First-principles data

CrTcO4 in I41md; r2SCAN; largest local moment 2.20 Bohr magnetons; μ_0M_s 0.00 T; magnetic energy difference ΔE = E_other − EFM (lowest-energy other order) -39 meV per magnetic atom